DFT results

RPBE ΔSCF on r2SCAN+rVV10 geometries run on bare Ta(110) slab, surface Ta atom (bonded to H and 10 Ta; level with the adsorbate-free surface's top heavy atom) beside reacted AlMe2Cl (split into C2H5Al (on Ta), H (on Ta) and Cl (on Ta)), coverage 0.81 per nm² (remark: its lab check passed, but had no case like this; other products may be lower) finished: Ta 4f7/2 BE (vs. E_F, one-point calibration to experiment) = 21.84 eV, Ta 4f7/2 chemical shift referenced to the substrate's own Ta 4f7/2 line = 0.28 eV
RPBE ΔSCF on r2SCAN+rVV10 geometries run on bare θ-TaN(0001), ending in Ta, surface Ta atom (bonded to 3 N, and to Si and Cl of the adsorbate; level with the adsorbate-free surface's top heavy atom) beside reacted SiMe3Cl (split into C2H6Si (on Ta), CH3 (on Ta) and Cl (on Ta)), coverage 1.12 per nm² (remark: its lab check passed, but had no case like this; the surface is metastable, as it has a lower form; its calibration, in a metal, may not carry over; other products may be lower) finished: Ta 4f7/2 BE (vs. E_F, one-point calibration to experiment) = 22.64 eV